HSE06 on r2SCAN+rVV10 geometries run on antipolar Pbca-ZrO2 with 12.5% of the host cations replaced by aluminum and 3.12% of the oxygen sites left vacant to compensate, clamped to the polar phase's (001) plane at 0% biaxial strain, in its own lowest orientation, one quasi-random Zr28Al4O62 cell (remark: not checked against measurements) finished: relative energy ΔE (vs. monoclinic film) = 84.5 meV per formula unit
r²SCAN run on Sc-doped tetragonal (P42/nmc) ZrO2 with Sc on 12.5% of cation sites and compensating vacancies on 3.12% of O sites, clamped to the polar phase's (111) plane at +2% biaxial strain, in its own lowest orientation, one quasi-random Zr28Sc4O62 cell (remark: the same calculation in r2SCAN+rVV10 missed its lab check; the tetragonal cell is distorted, and is tetragonal only on average) finished: relative energy ΔE (vs. monoclinic film) = -21.6 meV per formula unit
HSE06 on r2SCAN+rVV10 geometries run on antipolar Pbca-ZrO2 with 6.25% of the host cations replaced by strontium and 3.12% of the oxygen sites left vacant to compensate, clamped to the polar phase's (111) plane at +2% biaxial strain, in its own lowest orientation, one quasi-random Zr30Sr2O62 cell (remark: not checked against measurements) finished: relative energy ΔE (vs. monoclinic film) = -16.9 meV per formula unit